First-principles data

According to RPBE, W diffusion along the [1-100] symmetric tilt boundary with a (11-21) boundary plane in hcp Ru (remark: the same calculation in r2SCAN missed its lab check) has an E_segr vs the solute in its ground-state site in bulk Ru (<0 = bound) of -0.15 eV.